Cl/Si(100)-(2×1) (1 Cl per dimer atom, then Cl → F at 0.8 nm⁻²), recoil ejection of F from the surface, kick along the outward normal to the F atom, which has 1 F-Si bond to the surface and lies 0.44 Å below the highest atom, 1.18 nm² cell at 0 K by r²SCAN (remark: this method missed its lab check on differences between elements' cohesive energies) -> frozen-atom removal energy (to take neutral F far away with every atom frozen) 5.75 eV